Computed values

At the PBEsol on HSE06 geometries level, Ca substituting for Al next to Zn substituting for Al (Ca_Al–Zn_Al) in α-Al2O3 (R-3c) (charge -1, spin 1/2, about C1 symmetry, nucleus: O with 2 Al at 1.84 to 1.90 Å, 1 Zn at 2.04 Å and 1 Ca at 2.12 Å, 2.2 Å from the atom with the most spin) shows an isotropic ¹⁷O hyperfine coupling a of -52.4 MHz, an axial ¹⁷O hyperfine coupling b (A∥ = a + 2b) of -57.6 MHz, a quadrupole coupling eQVzz/h of ¹⁷O of -5.63 MHz and a net spin on the atom (in its Voronoi cell) of 0.362 electrons. At the PBEsol on HSE06 geometries level, La substituting for Hf next to Zr substituting for Hf (La_Hf–Zr_Hf) in m-HfO2 (charge +1, spin 1, about C1 symmetry, nucleus: O with 1 Zr at 2.05 Å, 1 Hf at 2.22 Å, 1 O at 2.29 Å and 1 La at 2.34 Å, with the most spin) shows an isotropic ¹⁷O hyperfine coupling a of -18.4 MHz, an axial ¹⁷O hyperfine coupling b (A∥ = a + 2b) of -29.6 MHz, a quadrupole coupling eQVzz/h of ¹⁷O of -6.19 MHz and a net spin on the atom (in its Voronoi cell) of 0.391 electrons. At the HSE06 level, Fe on Y's site in cubic Y2O3 (Ia-3) (charge +1, spin 2, on the Y site with 6 O at a mean 2.28 Å, about Ci symmetry, nucleus: O with 1 Fe at 1.94 Å and 3 Y at 2.39 to 2.42 Å, 1.94 Å from the atom with the most spin, mean of 2 alike) shows an isotropic ¹⁷O hyperfine coupling a of -4.55 MHz, an axial ¹⁷O hyperfine coupling b (A∥ = a + 2b) of 3.76 MHz, a quadrupole coupling eQVzz/h of ¹⁷O of -5.75 MHz, a field-gradient asymmetry η of 0.30, a net spin on the atom (in its Voronoi cell) of -0.002 electrons and a net s spin on the atom (in its PAW sphere) of 0.002 electrons. At the DD-PBE0 on HSE06 geometries level, In substituting for Zr (In_Zr) in baddeleyite (ZrO2) (charge 0, spin 1/2, about C1 symmetry, nucleus: O with 3 Zr at 2.18 to 2.30 Å and 1 In at 2.20 Å, 2.63 Å from the atom with the most spin) (remark: a lower, rearranged state exists) shows an isotropic ¹⁷O hyperfine coupling a of -1.18 MHz, an axial ¹⁷O hyperfine coupling b (A∥ = a + 2b) of -4.13 MHz, a quadrupole coupling eQVzz/h of ¹⁷O of -1.41 MHz and a net spin on the atom (in its Voronoi cell) of 0.022 electrons. According to HSE06, Ga on Mg's site next to Ga on Mg's site in MgO (Fm-3m) (charge +1, spin 1/2, about C2v symmetry, nucleus: O with 1 Ga at 2.03 Å and 5 Mg at 2.12 to 2.20 Å, 3.67 Å from the atom with the most spin, mean of 2 alike) (remark: this charge is never the stable one) has an isotropic ¹⁷O hyperfine coupling a of -9.65 MHz, an axial ¹⁷O hyperfine coupling b (A∥ = a + 2b) of -0.37 MHz, a quadrupole coupling eQVzz/h of ¹⁷O of -2.51 MHz, a field-gradient asymmetry η of 0.02, a net spin on the atom (in its Voronoi cell) of 0.002 electrons and a net s spin on the atom (in its PAW sphere) of 0.001 electrons. According to PBEsol on HSE06 geometries, Mg substituting for Si next to a Li interstitial defect (Mg_Si–Li_i) in α-quartz SiO2 (P3221) (charge 0, spin 1/2, about C1 symmetry, nucleus: O with 1 Si at 1.67 Å and 1 Mg at 1.99 Å, with the most spin) has an isotropic ¹⁷O hyperfine coupling a of -17.3 MHz, an axial ¹⁷O hyperfine coupling b (A∥ = a + 2b) of -86.5 MHz, a quadrupole coupling eQVzz/h of ¹⁷O of -8.89 MHz and a net spin on the atom (in its Voronoi cell) of 0.593 electrons. At the DD-PBE0 on HSE06 geometries level, P substituting for Si next to a Si monovacancy (P_Si–V_Si) in HfSiO4 (I41/amd) (charge 0, spin 1/2, about C1 symmetry, nucleus: O with 1 Si at 1.63 Å and 2 Hf at 2.13 to 2.23 Å, 2.66 Å from the atom with the most spin) shows an isotropic ¹⁷O hyperfine coupling a of -6.76 MHz, an axial ¹⁷O hyperfine coupling b (A∥ = a + 2b) of -3.18 MHz and a net spin on the atom (in its Voronoi cell) of 0.016 electrons. At the DD-PBE0 on HSE06 geometries level, Ti substituting for Hf next to a H interstitial defect (Ti_Hf–H_i) in ZrHfO4 (Pc) (polar orthorhombic phase, Hf and Zr in alternate (001) planes, charge -3, spin 1, about C1 symmetry, nucleus: O with 2 Zr at 2.12 to 2.19 Å, 1 Ti at 2.18 Å and 1 Hf at 2.19 Å, 2.18 Å from the atom with the most spin) shows an isotropic ¹⁷O hyperfine coupling a of 2.30 MHz, an axial ¹⁷O hyperfine coupling b (A∥ = a + 2b) of 0.55 MHz, a quadrupole coupling eQVzz/h of ¹⁷O of -1.26 MHz and a net spin on the atom (in its Voronoi cell) of 0.031 electrons.